{"compound": "CuTl₂LiCl₄", "space_group": "Fddd, orthorhombic", "method": "r2SCAN+rVV10", "nearest-neighbour Li–Cl distance [Å]": 2.28, "nearest-neighbour Cu–Cl distance [Å]": 2.32, "nearest-neighbour Tl–Cl distance [Å]": 3.28}
{"compound": "InFeAg₂O₄", "space_group": "P3̄m1, trigonal", "method": "r2SCAN+U", "nearest-neighbour Fe–O distance [Å]": 2.07, "nearest-neighbour Ag–O distance [Å]": 2.08, "nearest-neighbour In–O distance [Å]": 2.15}
{"compound": "NaTlMgCl6", "space_group": "P-31c", "method": "r2SCAN+rVV10", "nearest-neighbour Mg–Cl distance [Å]": 2.50, "nearest-neighbour Tl–Cl distance [Å]": 2.60, "nearest-neighbour Na–Cl distance [Å]": 2.80}
{"compound": "C₂₀H₃₆Sn₂", "space_group": "P1̄, triclinic", "method": "r2SCAN+rVV10", "nearest-neighbour C–H distance [Å]": 1.09, "shortest C–C distance [Å]": 1.38, "nearest-neighbour Sn–C distance [Å]": 2.14}
{"compound": "CrAgSrF₆", "space_group": "P2₁/c, monoclinic", "method": "r2SCAN+U", "nearest-neighbour Cr–F distance [Å]": 1.89, "nearest-neighbour Ag–F distance [Å]": 2.26, "nearest-neighbour Sr–F distance [Å]": 2.47}
{"compound": "Au₆YCa", "space_group": "C2/m, monoclinic", "method": "r2SCAN meta-GGA", "shortest Au–Au distance [Å]": 2.98, "nearest-neighbour Y–Au distance [Å]": 2.99, "nearest-neighbour Ca–Au distance [Å]": 3.00}
{"compound": "Cr₉Ta₄", "space_group": "R3̄m, rhombohedral", "method": "r2SCAN meta-GGA", "shortest Cr–Cr distance [Å]": 2.32, "nearest-neighbour Ta–Cr distance [Å]": 2.77}
{"compound": "Cs3AlBi2", "space_group": "Ibam", "method": "r2SCAN+rVV10", "nearest-neighbour Al–Bi distance [Å]": 2.85, "nearest-neighbour Cs–Bi distance [Å]": 3.76, "shortest Cs–Cs distance [Å]": 3.76}
{"compound": "Ga₂La₄Si₅", "space_group": "P2/m, monoclinic", "method": "r2SCAN meta-GGA", "shortest Si–Si distance [Å]": 2.40, "shortest Ga–Ga distance [Å]": 2.43, "nearest-neighbour La–Si distance [Å]": 3.12}
{"compound": "Zn₇Au₆", "space_group": "R3̄m, rhombohedral", "method": "r2SCAN meta-GGA", "shortest Zn–Zn distance [Å]": 2.57, "nearest-neighbour Au–Zn distance [Å]": 2.69}
{"compound": "CuSe₂O₄As₂F₁₂", "space_group": "C2, monoclinic", "method": "r2SCAN meta-GGA", "nearest-neighbour Se–O distance [Å]": 1.59, "nearest-neighbour As–F distance [Å]": 1.71, "nearest-neighbour Cu–O distance [Å]": 1.90}
{"compound": "EuTcP₂O₈", "space_group": "C2/m, monoclinic", "method": "r2SCAN meta-GGA", "nearest-neighbour P–O distance [Å]": 1.51, "nearest-neighbour Tc–O distance [Å]": 1.97, "nearest-neighbour Eu–O distance [Å]": 2.50}
{"compound": "ZnPH", "space_group": "Cc, monoclinic", "method": "r2SCAN meta-GGA", "nearest-neighbour P–H distance [Å]": 1.42, "nearest-neighbour Zn–H distance [Å]": 2.28}
{"compound": "NaMnBr2Cl", "space_group": "Cmcm", "method": "r2SCAN+U+rVV10", "nearest-neighbour Mn–Cl distance [Å]": 2.57, "nearest-neighbour Mn–Br distance [Å]": 2.69, "nearest-neighbour Na–Cl distance [Å]": 2.79}
{"compound": "C₆H₆N₄O₃Pb", "space_group": "P2₁/c, monoclinic", "method": "r2SCAN+rVV10", "nearest-neighbour O–H distance [Å]": 0.99, "nearest-neighbour C–H distance [Å]": 1.08, "shortest N–N distance [Å]": 1.18, "nearest-neighbour C–O distance [Å]": 1.26, "nearest-neighbour C–N distance [Å]": 1.34, "shortest C–C distance [Å]": 1.38}
{"compound": "Rb2ThBr4F2", "space_group": "C2/m", "method": "r2SCAN+rVV10", "nearest-neighbour Th–F distance [Å]": 2.14, "nearest-neighbour Rb–F distance [Å]": 2.86, "nearest-neighbour Th–Br distance [Å]": 2.89}